ωB97M-V//ωB97X-D3(BJ) gives the gas-phase reaction Al(CH3CH(CH3)O)(CH3)2 + Si(OCH3)(OSiH3)3 → Al(CH3CH(CH3)O)(CH3O)(CH3) + Si(CH3)(OSiH3)3 (second reactant: a molecular model of a methoxy group; surface modeled: silica) (remark: not checked against measurements) a ΔH<sub>rxn</sub> at 298 K of -26.7 kJ/mol, a reaction Gibbs energy Δ<sub>r</sub>G at 100 °C and 1 bar of -14.2 kJ/mol, a reaction Gibbs energy Δ<sub>r</sub>G at 200 °C and 1 bar of -11.8 kJ/mol, a reaction Gibbs energy Δ<sub>r</sub>G at 300 °C and 1 bar of -9.6 kJ/mol and a reaction Gibbs energy Δ<sub>r</sub>G at 400 °C and 1 bar of -7.5 kJ/mol.
PBE0-D3(BJ)//ωB97X-D3(BJ) predicts that the gas-phase reaction of Ni(CO)<sub>3</sub> with NH<sub>3</sub> giving the oxidative-addition product NiH(NH<sub>2</sub>)(CO)<sub>3</sub> (remark: the same calculation in ωB97M-V missed its lab check on transition metals' reaction enthalpies; a species has a lower, rearranged form) has a ΔH<sub>rxn</sub> at 298 K of 151.0 kJ/mol.
r2SCAN+rVV10//PBE0-D3(BJ) predicts that the gas-phase reaction AlI3 → AlI2 + I (remark: not checked against measurements) has an enthalpy of reaction at 298 K of 310.4 kJ/mol.
r2SCAN-D4//PBE0-D3(BJ) gives the gas-phase reaction Co(Me-amd)3 + H2O → Co(OH)(Me-amd)2 + HMe-amd (Me-amd: N,N'-dimethylacetamidinato) (remark: not checked against measurements) an enthalpy of reaction at 298 K of 71.1 kJ/mol.
CCSD(T)//ωB97X-D3(BJ) predicts that the protolytic elimination of H<sub>2</sub> from GeH<sub>4</sub> + CH<sub>3</sub>OH to form GeH<sub>3</sub>OCH<sub>3</sub> in the gas phase has a ΔH<sub>rxn</sub> at 298 K of -13.3 kJ/mol.
CCSD(T)//ωB97X-D3(BJ) gives the gas-phase reaction SiCl3(CH2CH2CH3) + Si(CH3)(OSiH3)3 → SiCl2(CH3)(CH2CH2CH3) + SiCl(OSiH3)3 (second reactant: a molecular model of a methyl; surface modeled: a low-k organosilicate) (remark: not checked against measurements) a ΔH<sub>rxn</sub> at 298 K of -8.2 kJ/mol.
PBE0-D3(BJ) predicts that the gas-phase reaction WOI4 → WOI3 + I (remark: not checked against measurements) has an enthalpy of reaction at 298 K of 123.7 kJ/mol and an entropy of reaction at 298 K and 1 bar of 156 J/(mol K).
PBE0-D3(BJ)//ωB97X-D3(BJ) predicts that the gas-phase reaction WCl5 + SiF(OSiH3)3 → WCl4F + SiCl(OSiH3)3 (second reactant: a molecular model of a fluoride; surface modeled: silica) (remark: not checked against measurements; strong spin-orbit coupling is left out) has a ΔH<sub>rxn</sub> at 298 K of 31.8 kJ/mol.
ωB97M-V//ωB97X-D3(BJ) gives the gas-phase ligand exchange ScCl3 + AlI3 → ScCl2I + AlClI2 (remark: not checked against measurements) a ΔH<sub>rxn</sub> at 298 K of 1.4 kJ/mol, a reaction Gibbs energy Δ<sub>r</sub>G at 100 °C and 1 bar of -5.7 kJ/mol, a reaction Gibbs energy Δ<sub>r</sub>G at 200 °C and 1 bar of -7.6 kJ/mol, a reaction Gibbs energy Δ<sub>r</sub>G at 300 °C and 1 bar of -9.6 kJ/mol and a reaction Gibbs energy Δ<sub>r</sub>G at 400 °C and 1 bar of -11.6 kJ/mol.
ωB97M-V//PBE0-D3(BJ) gives the gas-phase reaction SbH2Cl → SbH + HCl (remark: not checked against measurements) an enthalpy of reaction at 298 K of 144.8 kJ/mol, a free energy change ΔG for the reaction at 298 K, 1 bar of 109 kJ/mol, a free energy change ΔG for the reaction at 500 K, 1 bar of 84 kJ/mol and a free energy change ΔG for the reaction at 700 K, 1 bar of 60 kJ/mol.
r2SCAN-D4//ωB97X-D3(BJ) predicts that the gas-phase silylation MoCl5 + SiH4 → Mo(SiH3)Cl4 + HCl (remark: not checked against measurements) has a ΔH<sub>rxn</sub> at 298 K of 52.4 kJ/mol.
r2SCAN+rVV10//PBE0-D3(BJ) gives the gas-phase reaction BHCl2 → BCl + HCl (remark: not checked against measurements) an enthalpy of reaction at 298 K of 369.5 kJ/mol.
r2SCAN-D4//PBE0-D3(BJ) predicts that the gas-phase reaction AlH(CH3)F → AlF + CH4 (remark: not checked against measurements) has an enthalpy of reaction at 298 K of 68.4 kJ/mol.
r2SCAN+rVV10//PBE0-D3(BJ) gives the gas-phase reaction Cu(P(CH3)3)(acac) → Cu(acac) + P(CH3)3 (acac: acetylacetonate) (remark: not checked against measurements) an enthalpy of reaction at 298 K of 201.5 kJ/mol.
CCSD(T)//PBE0-D3(BJ) predicts that the gas-phase reaction Mo(CH2CHCH2)Cp(CO)2 → Mo(CH2CHCH2)(CO)2 + Cp (remark: not checked against measurements; a ground state's spin is unsure) has an enthalpy of reaction at 298 K of 498.9 kJ/mol.
ωB97M(2)//PBE0-D3(BJ) predicts that the gas-phase reaction GaH2(OiPr) → GaH3 + Me2CO (remark: not checked against measurements) has an enthalpy of reaction at 298 K of 117.1 kJ/mol.
r2SCAN-D4//ωB97X-D3(BJ) predicts that the gas-phase protolysis SiHCl3 + N2H4 → SiHCl2NHNH2 + HCl has a ΔH<sub>rxn</sub> at 298 K of 19.1 kJ/mol.
RPBE//PBE0-D3(BJ) predicts that the gas-phase reaction RhF3 → RhF2 + F (remark: not checked against measurements) has an enthalpy of reaction at 298 K of 283.1 kJ/mol.
r2SCAN-D4//ωB97X-D3(BJ) gives the gas-phase abstraction Rh(EtCp)(chd) + H → Rh(cyclo[C(CH2CH2)CHCHCHCH])(chd) + H2 (chd: 1,3-cyclohexadiene) (remark: the same calculation in ωB97M-V missed its lab check on transition metals' reaction enthalpies) a ΔH<sub>rxn</sub> at 298 K of -28.9 kJ/mol.
ωB97M(2)//PBE0-D3(BJ) gives the gas-phase reaction Zn(OEt)2 + H2S → Zn(OEt)(SH) + EtOH (remark: not checked against measurements) an enthalpy of reaction at 298 K of -56.0 kJ/mol.
RPBE//PBE0-D3(BJ) predicts that the gas-phase reaction CH3CH(CH3)NCCHNC(CH3)CH3 → CH3C(CH3)NCHCN + CH3CHCH3 (remark: not checked against measurements) has an enthalpy of reaction at 298 K of 146.8 kJ/mol.
ωB97M(2)//PBE0-D3(BJ) predicts that the gas-phase reaction cyclo[C(C(CH2)(CH3))CHCHC(CH3)CHCH] → cyclo[C(C(CH2)2)CHCHC(CH3)CHCH] + H has an enthalpy of reaction at 298 K of 371.3 kJ/mol.
r2SCAN+rVV10//PBE0-D3(BJ) gives the gas-phase reaction AlH(CH3)F → Al(CH3)F + H (remark: not checked against measurements) an enthalpy of reaction at 298 K of 337.3 kJ/mol.
RPBE//PBE0-D3(BJ) gives the gas-phase reaction CH3N(CH3)CHCHN(CH3)CH3 → CH3N(CH3)CCH + HN(CH3)2 (remark: not checked against measurements) an enthalpy of reaction at 298 K of 126.3 kJ/mol.
ωB97M-V//PBE0-D3(BJ) predicts that the gas-phase reaction Al(N(CH3)2)2Cl → Al(N(CH3)2)2 + Cl (remark: not checked against measurements) has an enthalpy of reaction at 298 K of 521.7 kJ/mol.
CCSD(T)//ωB97X-D3(BJ) gives the gas-phase ligand exchange ScBr3 + Al(CH3)2Cl → ScBr2Cl + Al(CH3)2Br (remark: not checked against measurements) a ΔH<sub>rxn</sub> at 298 K of 2.8 kJ/mol.
ωB97M-V//PBE0-D3(BJ) predicts that the gas-phase reaction Ta(NtBu)(NEtMe)3 → Ta(NtBu)H(NEtMe)2 + MeN=CHMe (remark: not checked against measurements) has an enthalpy of reaction at 298 K of 163.1 kJ/mol, a free energy change ΔG for the reaction at 298 K, 1 bar of 106 kJ/mol, a free energy change ΔG for the reaction at 500 K, 1 bar of 64 kJ/mol and a free energy change ΔG for the reaction at 700 K, 1 bar of 22 kJ/mol.
CCSD(T)//ωB97X-D3(BJ) gives gas-phase ligand exchange between SiH<sub>2</sub>Cl<sub>2</sub> and Al(CH<sub>3</sub>)<sub>3</sub> to form SiH<sub>2</sub>ClCH<sub>3</sub> and Al(CH<sub>3</sub>)<sub>2</sub>Cl (remark: not checked against measurements) a ΔH<sub>rxn</sub> at 298 K of -87.6 kJ/mol.
RPBE//PBE0-D3(BJ) predicts that the gas-phase reaction CH3C(CH2)CCH → CH2CCCH + CH3 has an enthalpy of reaction at 298 K of 321.4 kJ/mol.
PBE0-D3(BJ)//ωB97X-D3(BJ) predicts that the gas-phase addition pathway from MoOF<sub>4</sub> + NH<sub>3</sub> to Mo(NH<sub>2</sub>)(OH)F<sub>4</sub> (remark: not checked against measurements) has a ΔH<sub>rxn</sub> at 298 K of 53.3 kJ/mol.
ωB97M-V//PBE0-D3(BJ) gives the gas-phase reaction Sn(NMe2)4 + NH3 → Sn(NH2)(NMe2)3 + HNMe2 (remark: not checked against measurements) an enthalpy of reaction at 298 K of 0.6 kJ/mol, a free energy change ΔG for the reaction at 298 K, 1 bar of -12 kJ/mol, a free energy change ΔG for the reaction at 500 K, 1 bar of -21 kJ/mol and a free energy change ΔG for the reaction at 700 K, 1 bar of -31 kJ/mol.
PBE0-D3(BJ)//ωB97X-D3(BJ) gives the gas-phase reaction of Ru(CO)<sub>3</sub> with HI giving the oxidative-addition product RuHI(CO)<sub>3</sub> (remark: the same calculation in ωB97M-V missed its lab check on transition metals' reaction enthalpies) a ΔH<sub>rxn</sub> at 298 K of -238.6 kJ/mol.